Calculated properties

Crystal	Space group	Functional	Compression modulus [GPa]
intermetallic V4Mn3Ir	Pmmm	DFT (r2SCAN)	126